Formula  Space group  Theory  Mismatch between the filled Pd d states and copper's [eV]
half-Heusler MgPdSb  F-43m  r²SCAN  0.23
MgPd2Sb  Fm-3m  r²SCAN  0.28